When tetragonal Au18 Ba5 La6 Mg16 Sr2 Te13 (P4/mmm) (wavelength: 633, thickness: 10) is calculated with r2SCAN, from the optical spectrum, the ω_p,intra is 3.97 eV.

We ran r2SCAN, from the optical spectrum on cubic Al1 Cu3 Li8 Si4 (P-43m) and found that its ω_p,intra is 4.98 eV.

When rhombohedral Pt1 Te3 (R-3m) is calculated with r2SCAN+rVV10, from the optical spectrum, the ω_p,intra is 7.88 eV.

We ran r2SCAN, from the optical spectrum on tetragonal O2 S3 Th3 (I4/mmm) and found that its ω_p,intra is 3.34 eV.

When tetragonal K2 O1 Rb4 (I4/mmm) is calculated with r2SCAN, from the optical spectrum, the ω_p,intra is 2.61 eV.

When CsBaBi2O6 (Fm-3m) is calculated with r2SCAN+rVV10, from the optical spectrum, the ω_p,intra is 3.86 eV.

When YSnSe3 (Imm2) is calculated with r2SCAN, from the optical spectrum, the ω_p,intra is 2.27 eV.

When rhombohedral Al6 Na2 Zn11 (R-3m) (wavelength: 633, thickness: 10) is calculated with PBEsol, from the optical spectrum, the ω_p,intra is 5.04 eV.

When orthorhombic Ir1 Rh3 Ru1 V1 (Amm2) is calculated with r2SCAN, from the optical spectrum, the ω_p,intra is 5.66 eV.

We ran r2SCAN, from the optical spectrum on tetragonal Ba1 Cd2 Zn4 (I4/mmm) and found that its ω_p,intra is 4.72 eV.

When LiHf3N4 (Pm-3m) is calculated with r2SCAN, from the optical spectrum, the ω_p,intra is 5.38 eV.

When tetragonal Bi1 Na5 Sn2 (P4/mmm) is calculated with r2SCAN+rVV10, from the optical spectrum, the ω_p,intra is 5.26 eV.

We ran r2SCAN, from the optical spectrum on monoclinic Ag6 Al4 Ge2 O12 Sr1 (Cm) and found that its ω_p,intra is 3.63 eV.

When rock salt ThN (Fm-3m) (wavelength: 633, thickness: 10) is calculated with r2SCAN, from the optical spectrum, the ω_p,intra is 6.67 eV.

When tetragonal La1 S1 Sn1 (P4/nmm) is calculated with r2SCAN+rVV10, from the optical spectrum, the ω_p,intra is 5.11 eV.

We ran r2SCAN, from the optical spectrum on monoclinic Hf1 Nb4 S18 Ti1 (Pm) and found that its ω_p,intra is 4.52 eV.

When monoclinic Bi7 Ga2 O11 (Cc) is calculated with r2SCAN, from the optical spectrum, the ω_p,intra is 2.33 eV.

We ran r2SCAN+rVV10, from the optical spectrum on rhombohedral Ba4 Bi3 O12 Te1 (R-3) and found that its ω_p,intra is 1.34 eV.

We ran r2SCAN+rVV10, from the optical spectrum on Pb3SbTe2 (Immm) and found that its ω_p,intra is 4.02 eV.

When C15b MgCu4Sn is calculated with r2SCAN, from the optical spectrum, the ω_p,intra is 4.27 eV.

We ran r2SCAN, from the optical spectrum on trigonal Cu11 Ge1 S15 Zn3 (P31m) and found that its ω_p,intra is 2.40 eV.

When tetragonal Ag1 Au14 Mg1 (P4/mmm) is calculated with r2SCAN+rVV10, from the optical spectrum, the ω_p,intra is 7.46 eV.

When monoclinic ordered Hf0.5Ti2.5N2 (C2/m) is calculated with r2SCAN, from the optical spectrum, the ω_p,intra is 3.24 eV.

When monoclinic S8 Ta3 Ti1 (P2/m) is calculated with r2SCAN, from the optical spectrum, the ω_p,intra is 3.12 eV.

When hexagonal Ga7 La8 Si9 (P-6m2) is calculated with r2SCAN+rVV10, from the optical spectrum, the ω_p,intra is 3.03 eV.

We ran r2SCAN, from the optical spectrum on Li2Zr3N4 (P-3m1) and found that its ω_p,intra is 2.14 eV.

We ran r2SCAN, from the optical spectrum on rhombohedral N2 Ti1 Y1 (R-3m) and found that its ω_p,intra is 5.32 eV.

We ran r2SCAN, from the optical spectrum on Cu12Al17 (I-43m) (wavelength: 1240, thickness: 10) and found that its ω_p,intra is 5.59 eV.

When tetragonal Cu1 Li4 Si2 Zn1 (I-42d) is calculated with r2SCAN, from the optical spectrum, the ω_p,intra is 5.39 eV.

When tetragonal Pt2Si is calculated with r2SCAN, from the optical spectrum, the ω_p,intra is 7.42 eV.

When NbNi4Zn (F-43m) is calculated with r2SCAN, from the optical spectrum, the ω_p,intra is 3.23 eV.

When Ba4FeZnN2 (P4/mmm) is calculated with r2SCAN, from the optical spectrum, the ω_p,intra is 2.86 eV.